We ran r²SCAN on Nb3W2Mo2 [P-1] and found that its mean Bader charge (Nb) is 0.44 e, its mean Bader charge (W) is -0.44 e and its mean Bader charge (Mo) is -0.22 e. When Y5ScZn6 [Cmmm] is calculated with r²SCAN, the mean Bader charge (Y) is 1.48 e, the mean Bader charge (Sc) is 1.44 e and the mean Bader charge (Zn) is -1.48 e.